Simulation summary

Q: What does r²SCAN give for Heusler Cu2TiIn (space group No. 225)?
A: The density is 8.08 g/cm³, the energy above competing phases is 3 meV/atom, the cohesive energy is 3.88 eV/atom and the states at Fermi level is 0.45 per eV per atom.

Task: estimate the r2SCAN+U result for Sc11VW12O48 (space group No. 10).
Answer: density 6.98 g/cm³ and energy above competing phases 0 meV/atom

Q: What does r²SCAN give for Nb2Au3 (space group No. 139)?
A: The density is 14.51 g/cm³, the energy above competing phases is 116 meV/atom, the cohesive energy is 4.68 eV/atom and the states at Fermi level is 0.46 per eV per atom.

Q: What does r²SCAN give for Hf8C2O (space group No. 12)?
A: The density is 12.81 g/cm³, the energy above competing phases is 84 meV/atom, the cohesive energy is 7.15 eV/atom and the states at Fermi level is 0.37 per eV per atom.

Task: estimate the r²SCAN result for V3AsTe3 (space group No. 176).
Answer: density 5.96 g/cm³, energy above competing phases 38 meV/atom and cohesive energy 3.95 eV/atom

Task: estimate the r2SCAN+rVV10 result for Sr2OCl2 (space group No. 72).
Answer: density 3.56 g/cm³, energy above competing phases 42 meV/atom and cohesive energy 4.82 eV/atom

Task: estimate the r²SCAN result for TaPd9Ga2 (space group P4/mmm).
Answer: density 11.90 g/cm³, energy above competing phases 10 meV/atom, cohesive energy 4.73 eV/atom and states at Fermi level 0.37 per eV per atom

Task: estimate the PBEsol result for Y4ZnN3 (space group No. 194).
Answer: density 5.74 g/cm³, energy above competing phases 77 meV/atom and states at Fermi level 0.37 per eV per atom

Task: estimate the r2SCAN+rVV10 result for Bi3InTe4 (space group No. 166).
Answer: density 7.77 g/cm³, energy above competing phases 32 meV/atom, cohesive energy 2.79 eV/atom and states at Fermi level 0.55 per eV per atom

Q: What does r²SCAN give for Nb2PdAl3 (space group P63/mmc)?
A: The density is 6.62 g/cm³, the energy above competing phases is -64 meV/atom, the cohesive energy is 5.26 eV/atom and the states at Fermi level is 0.24 per eV per atom.

Task: estimate the r2SCAN+rVV10 result for Hf4B3C2 (space group No. 63).
Answer: density 12.13 g/cm³, cohesive energy 7.81 eV/atom and states at Fermi level 0.198 per eV per atom

Task: estimate the r²SCAN result for ScGaO3 (space group No. 161).
Answer: density 5.10 g/cm³, energy above competing phases 57 meV/atom and cohesive energy 5.99 eV/atom

Task: estimate the r²SCAN result for Nb4W5 (space group I4/mmm).
Answer: density 14.25 g/cm³, energy above competing phases 16 meV/atom and states at Fermi level 0.53 per eV per atom

Q: What does r²SCAN give for Sc6FeTe2 (space group P-62m)?
A: The density is 4.86 g/cm³, the energy above competing phases is -5 meV/atom, the cohesive energy is 4.36 eV/atom and the states at Fermi level is 0.85 per eV per atom.

Task: estimate the r2SCAN+rVV10 result for La2GdO3 (space group No. 164).
Answer: density 8.34 g/cm³, energy above competing phases 15 meV/atom, cohesive energy 6.67 eV/atom and states at Fermi level 0.47 per eV per atom

Q: What does r²SCAN give for Y6As5Se (space group No. 12)?
A: The density is 5.56 g/cm³, the energy above competing phases is -9 meV/atom, the cohesive energy is 5.37 eV/atom and the states at Fermi level is 0.17 per eV per atom.

Task: estimate the r2SCAN+U result for Sr7W16AsO48 (space group No. 1).
Answer: density 7.07 g/cm³ and energy above competing phases 122 meV/atom

Task: estimate the r2SCAN+rVV10 result for MnPt2Se6 (space group No. 12).
Answer: density 8.02 g/cm³, energy above competing phases 17 meV/atom, cohesive energy 4.05 eV/atom and states at Fermi level 0.18 per eV per atom

Q: What does r²SCAN give for copper(I) tetracyanoborate (CuBC4N4) (space group No. 216)?
A: The density is 0.94 g/cm³ and the cohesive energy is 5.74 eV/atom.
Measurements on CuBC4N4 (P-43m) find a density of 1.849 g/cm³ (from X-ray cell).

Task: estimate the r2SCAN+rVV10 result for ordered Cd0.25Zn0.75S (space group No. 215).
Answer: density 4.39 g/cm³, energy above competing phases 17 meV/atom and cohesive energy 3.23 eV/atom

Q: What does r2SCAN+rVV10 give for Cs4BaI6 (space group No. 167)?
A: The density is 4.12 g/cm³, the energy above competing phases is 34 meV/atom and the cohesive energy is 3.13 eV/atom.

Task: estimate the r2SCAN+rVV10 result for HgCdTe2 (space group P-4m2).
Answer: density 6.80 g/cm³, energy above competing phases 5 meV/atom and cohesive energy 2.10 eV/atom

Task: estimate the r²SCAN result for Sc3ZrN4 (space group Cmmm).
Answer: density 5.08 g/cm³, energy above competing phases -1 meV/atom, cohesive energy 6.78 eV/atom and states at Fermi level 0.15 per eV per atom

Task: estimate the HSE06 result for Pb15ZnTe16 (space group Im-3m).
Answer: density 7.95 g/cm³ and energy above competing phases 37 meV/atom

Task: estimate the r²SCAN result for BaRh3Ge2 (space group No. 74).
Answer: density 9.00 g/cm³, energy above competing phases -29 meV/atom, cohesive energy 5.07 eV/atom and states at Fermi level 0.31 per eV per atom

Q: What does r²SCAN give for LaNi2PtB (space group Imma)?
A: The density is 9.80 g/cm³, the energy above competing phases is 43 meV/atom, the cohesive energy is 5.69 eV/atom and the states at Fermi level is 0.51 per eV per atom.

Task: estimate the r²SCAN result for CaMg6O(AsO4)4 (space group No. 166).
Answer: density 3.95 g/cm³ and cohesive energy 4.75 eV/atom

Task: estimate the r²SCAN result for CeMn2Si2 (space group No. 139).
Answer: density 5.71 g/cm³, energy above competing phases -67 meV/atom, cohesive energy 4.56 eV/atom and states at Fermi level 0.81 per eV per atom

Task: estimate the r2SCAN+rVV10 result for PbBiSe2F (space group P4/nmm).
Answer: density 7.97 g/cm³, energy above competing phases 23 meV/atom and cohesive energy 3.50 eV/atom

Task: estimate the r²SCAN result for Ti4GaC2 (space group No. 194).
Answer: density 5.04 g/cm³, energy above competing phases 43 meV/atom, cohesive energy 6.06 eV/atom and states at Fermi level 0.36 per eV per atom

Task: estimate the r²SCAN result for zircon-type NbBO4.
Answer: density 5.23 g/cm³, energy above competing phases -46 meV/atom and cohesive energy 6.76 eV/atom
As measured, NbBO4 (I41/amd) has a density of 5.27 g/cm³ (zircon type, X-ray density).

Task: estimate the r²SCAN result for WSiO5 (space group No. 62).
Answer: density 4.83 g/cm³, energy above competing phases 53 meV/atom and cohesive energy 6.40 eV/atom